Computed values

[r2SCAN] Ir in contact with diamond(001): interface energy = 4.38 J/m²
[r2SCAN] Sc₃CoC₄ in contact with CdSe(101̄0): interface energy = -1.06 J/m²
[r2SCAN] NbS on BeTe(110): interface energy = 0.00 J/m²
[r2SCAN] Pt₂Si in contact with Ge(110): interface energy = 0.67 J/m²